Calculated properties

At the r²SCAN+rVV10 level, FeGe$_{3}$S$_{8}$F$_{48}$ (#12) shows an E$_{f}$ of -2.06 eV/atom. At the r²SCAN+rVV10 level, the zincblende MgS(110) surface shows a depth of the conduction band minimum below the vacuum level in semilocal DFT of 2.62 eV and a semilocal ionization energy of 6.83 eV. At the DFT (r2SCAN) level, Np$_{3}$Ni$_{8}$Zn (#166) shows an E$_{f}$ of -0.26 eV/atom. According to hybrid DFT (HSE06), ordered Mg$_{0.75}$Zn$_{0.25}$S (#121) has a calculated bandgap energy of 4.22 eV. According to hybrid DFT (HSE06), CaNbO$_{4}$ (#74) has a net magnetization of 0.00 μB per atom. According to DFT (r2SCAN), antiperovskite Sm$_{3}$InN (remark: 4f moments left out) has a net magnetization of 0.00 μB per atom. At the r²SCAN+rVV10 level, ZnSb$_{2}$Te$_{4}$ (#166) shows a net magnetization of 0.00 μB per atom. According to DD-r²SCANH with spin-orbit coupling, Mg15Zn16SnS32 (I-4m2) has a calculated bandgap energy of 2.70 eV. According to DFT (r2SCAN), Sr2SnBi2 (Immm) has a G of 21 GPa and a Young's modulus of 53 GPa. At the DFT (r2SCAN) level, cubic perovskite LaGaO$_{3}$ shows a mass density of 7.31 g cm⁻³, an E$_{compound}$ − E$_{competing}$ phases of 40 meV per atom and an E$_{coh}$ of 5.98 eV/atom. Experimentally, LaGaO3 (perovskite, Pnma) has a density of 7.208 g/cm³ (from unit-cell volume). According to DFT (r2SCAN), Ti8Si (C2/m) (no spin) has a mass density of 4.70 g cm⁻³, an E$_{coh}$ of 4.81 eV/atom and a Fermi-level density of states of 0.66 per eV per atom. At the DFT (r2SCAN) level, Fe$_{3}$Rh$_{4}$Si (#139) shows a net magnetization of 1.57 μB per atom.